Computed values

Formula, Symmetry, Case, Theory, Seebeck coefficient α for a doping density of 1e+18/cm³ at 600 K [μV K⁻¹], Seebeck coefficient α for a doping density of 1e+19/cm³ at 600 K [μV K⁻¹], Seebeck coefficient α for a doping density of 1e+20/cm³ at 600 K [μV K⁻¹], Seebeck coefficient α for a doping density of 1e+21/cm³ at 600 K [μV K⁻¹]
monoclinic Sb2AsSe2, C2/m, mobile holes (h⁺), HSE06 + spin-orbit coupling, 21, 249, 125, 49